Computed values

Within DFT-PBEsol, the (11-20) surface of Na3LaCl6 (R-3) (7.0 Å film) is found to have a valence band maximum below the vacuum level of 6.98 eV.

Within TM, a neutral Pt interstitial in CaPtGe (P31m) (27-atom cell) is found to have a DOS within ~0.4 eV of EF of 0.362 states/eV per atom.

In on the Zn site (In_{Zn}) in spinel Sc2ZnO4 (1 in 4) was studied in DFT-PBEsol (remark: doubtful), where its total magnetic moment per cell equals 0.120 Bohr magnetons and its largest on-site spin moment equals 0.018 Bohr magnetons.

Within DFT (LDA), a neutral O interstitial in AuAg14Bi (Amm2) (32-atom cell, from the pure elements) (remark: doubtful: it includes the strain energy of another functional's geometry) is found to have an E_form of -0.92 eV.